DFT results

With r2SCAN+D3(BJ)-ATM, we obtain for SrScInO₄ (Cmc2₁) (remark: doubtful: it includes the strain energy of another functional's geometry) an energy of mixing from SrSc2O4 and SrIn2O4 in the Cmcm structure of 15.07 meV/atom.